First-principles data

With GGA-PBEsol, we obtain for ordered In0.75Ga0.25P0.25As0.5Sb0.25 (space group Pm, no. 6) a mean distance from In to its 4 nearest neighbours of 2.655 Å and a mean distance from Ga to its 4 nearest neighbours of 2.510 Å. With GGA-PBEsol, we obtain for Ga3InAl2P6 (space group Cm, no. 8) a mean distance from In to its 4 nearest neighbours of 2.507 Å and a mean distance from Al to its 4 nearest neighbours of 2.366 Å. With DFT-LDA, we obtain for AlInO3 (space group C2/m, no. 12) a mean distance from In to its 4 nearest neighbours of 2.081 Å. Calculations on ordered In0.125Ga0.125Al0.75As (space group Imm2, no. 44) with GGA-PBEsol yield a mean distance from In to its 4 nearest neighbours of 2.583 Å. Calculations on InAl5P3As3 (space group Pm, no. 6) with GGA-PBEsol yield a mean distance from In to its 4 nearest neighbours of 2.533 Å and a mean distance from Al to its 4 nearest neighbours of 2.424 Å. With GGA-PBEsol, we obtain for In3Ga2P2As3 (space group Imm2) a mean distance from In to its 4 nearest neighbours of 2.589 Å. With GGA-PBEsol, we obtain for AlInPAs (space group Pm) a mean distance from In to its 4 nearest neighbours of 2.571 Å and a mean distance from Al to its 4 nearest neighbours of 2.429 Å. Calculations on ordered In0.6Ga0.4Sb (space group C2, no. 5) with GGA-PBEsol yield a mean distance from In to its 4 nearest neighbours of 2.818 Å. Calculations on ordered In0.5Ga0.25Al0.25N (space group Pm, no. 6) with GGA-PBE yield a mean distance from In to its 4 nearest neighbours of 2.161 Å. With GGA-PBEsol, we obtain for In4PAs3 (space group Pm) a mean distance from In to its 4 nearest neighbours of 2.614 Å. Calculations on ordered In0.6Al0.4P0.2As0.8 (space group Cm, no. 8) with GGA-PBE yield a mean distance from In to its 4 nearest neighbours of 2.641 Å. Calculations on In3GaPSb3 (space group Amm2) with GGA-PBEsol yield a mean distance from In to its 4 nearest neighbours of 2.750 Å. Calculations on ordered Al0.375In0.625P0.25As0.25Sb0.5 (space group Cm, no. 8) with GGA-PBEsol yield a mean distance from In to its 4 nearest neighbours of 2.692 Å and a mean distance from Al to its 4 nearest neighbours of 2.569 Å. Calculations on ordered In0.25Ga0.75P0.5As0.5 (space group Pm, no. 6) with GGA-PBEsol yield a mean distance from In to its 4 nearest neighbours of 2.537 Å and a mean distance from Ga to its 4 nearest neighbours of 2.421 Å. Calculations on ordered Al0.5In0.25Ga0.25P (space group Pm, no. 6) with r²SCAN yield a mean distance from In to its 4 nearest neighbours of 2.518 Å and a mean distance from Al to its 4 nearest neighbours of 2.376 Å. Calculations on In4AlP4As (space group Cm) with r²SCAN yield a mean distance from In to its 4 nearest neighbours of 2.566 Å. Calculations on ordered In0.2Ga0.8As0.6Sb0.4 (space group Cm, no. 8) with GGA-PBE yield a mean distance from In to its 4 nearest neighbours of 2.678 Å and a mean distance from Ga to its 4 nearest neighbours of 2.594 Å. With GGA-PBE, we obtain for ordered In0.8Ga0.2As0.6Sb0.4 (space group Cm, no. 8) a mean distance from In to its 4 nearest neighbours of 2.745 Å and a mean distance from Ga to its 4 nearest neighbours of 2.638 Å. With GGA-PBEsol, we obtain for In3GaP2Sb2 (space group Fmm2) a mean distance from In to its 4 nearest neighbours of 2.685 Å. With GGA-PBE, we obtain for InGaAl2N4 (space group Pm) a mean distance from In to its 4 nearest neighbours of 2.134 Å and a mean distance from Ga to its 4 nearest neighbours of 1.991 Å. With DFT-LDA, we obtain for ordered In0.75Al0.25N (space group Cm, no. 8) a mean distance from In to its 4 nearest neighbours of 2.128 Å. With GGA-PBEsol, we obtain for ordered In0.5Ga0.5PN2O (space group P1, no. 1) a mean distance from In to its 4 nearest neighbours of 2.075 Å.